Q: What does r2SCAN give for CdSnO3 (cadmium metastannate) (C2/m) (-3% isotropic strain within the (001) plane)?
A: The mean in-plane stress, positive in tension is -4.976 GPa.

Q: What does r2SCAN give for RbFeF4 (rubidium tetrafluoroferrate(III)) (P4/mmm) ((001) in-plane biaxial strain of +3%, no out-of-plane cell relaxation)?
A: The mean in-plane stress, positive in tension is 4.297 GPa.

Q: What does PBEsol give for rhombohedral barium titanate (+3% isotropic strain within the (0001) plane)?
A: The mean in-plane stress, positive in tension is 8.121 GPa.

Q: What does PBE give for ReMoO6 (P4/nmm) (-3% isotropic strain within the (001) plane)?
A: The mean in-plane stress, positive in tension is -11.17 GPa.

Task: estimate the PBEsol result for m-hafnium oxide (-1.5% isotropic strain within the (001) plane).
Answer: mean in-plane stress, positive in tension -6.625 GPa

Task: estimate the PBEsol result for ordered Ge0.5Si2.5N4 (Pm) (-1.6% isotropic strain within the (001) plane).
Answer: mean in-plane stress, positive in tension -7.254 GPa

Task: estimate the r2SCAN result for Cd2Zn2Se3Te (Cm) (-4.5% isotropic strain within the (001) plane).
Answer: mean in-plane stress, positive in tension -3.576 GPa

Q: What does PBEsol give for wurtzite gallium nitride (P63mc) (+2.4% isotropic strain within the (11-20) plane) (remark: doubtful)?
A: The mean in-plane stress, positive in tension is 9.085 GPa.